Computed values

When the Si vacancy near the interface of a SiO₂ layer on 4H-SiC(112̄0) (2.3 Å into the 4H-SiC from interface 1, at a site bonded to 4 C, Fermi level at the VBM of 4H-SiC, against Si) is calculated with r2SCAN (remark: one site in one model; not checked against measurements), the ΔEf, charge state -2 is 10.73 eV and the ΔEf, charge state -3 is 13.43 eV.

When OH adsorbed on the Mo(110) surface precovered with 2.9 × 10^14 (CH₃)₃CN/cm² (1.75 nm² of surface per periodic cell) is calculated with r2SCAN+rVV10//rev-vdW-DF2 (remark: the same calculation in rev-vdW-DF2 missed its lab check on clean surfaces), the reaction energy of formation from gaseous H₂O and gaseous H₂ is -1.47 eV.

We ran HSE06 on N on O's site near the interface of amorphous Al2O3 on amorphous InGa3Zn2O8 (1.1 Å into the amorphous InGa3Zn2O8 from interface 1, at a site bonded to 2 Ga + 1 In, Fermi level at the VBM of amorphous InGa3Zn2O8, against N2 molecules and O2 molecules) (remark: one site in one model; includes a wider rearrangement of the stack; not converged with the cell's size; not checked against measurements) and found that its ΔEf, charge state +3 is -2.43 eV, its ΔEf, charge state +2 is -0.44 eV and its ΔEf, charge state +1 is 1.98 eV.

When hafnium substituting for aluminum near the interface of amorphous HfO₂ on amorphous Al₂O₃ (2.1 Å into the amorphous Al2O3 from interface 1, at a site bonded to 5 O, Fermi level at the VBM of amorphous HfO2, against hcp Hf and fcc Al) is calculated with HSE06 (remark: one site in one model; a hybrid's energy for a metal is a doubtful reference; not checked against measurements), the ΔEf, charge state +1 is -4.43 eV and the ΔEf, charge state 0 is 0.97 eV.

We ran HISS on Cl at an interstitial site in amorphous In-Ga-Zn oxide (In:Ga:Zn = 4:1:1 at. ratio) (site where it relaxes to a chloride ion at charge -1, Cl bonded to Zn (2.33 Å), Zn (2.52 Å), In (2.64 Å), EF at the conduction band bottom, against ½Cl₂) (remark: a learned potential made the glass; not checked against measurements; one site in one model; includes a lasting rearrangement of the glass) and found that its ΔEf (charge -1) is -1.92 eV.

We ran r2SCAN+rVV10 on an O vacancy near the a-SiO₂/monolayer-MoS₂ interface (a-SiO₂, distance to interface 2: 5.5 Å, site coordination: 2 Si, EF = E_VBM(ML MoS₂), reference: O₂ molecule) (remark: one site in one model; not checked against measurements) and found that its ΔEf, charge state +1 is 7.27 eV and its ΔEf, charge state 0 is 5.39 eV.

When SiH(ads) on Pt(111) is calculated with RPBE//rev-vdW-DF2 (remark: the same calculation in rev-vdW-DF2 missed its lab check), the reaction energy of formation from gaseous SiH₄ and gaseous H₂ is -1.81 eV.

We ran rev-vdW-DF2 on SiHI₂ adsorbed on silicon-terminated NbSi₂(101̄2) after deposition of 13.7 at./nm² of silicon (1.53 nm² of surface per periodic cell) (remark: this method missed its lab check on clean surfaces; the layer has a lower arrangement that the search missed) and found that its energy of formation from HI(g), SiH₄(g) and H₂(g) is -2.50 eV.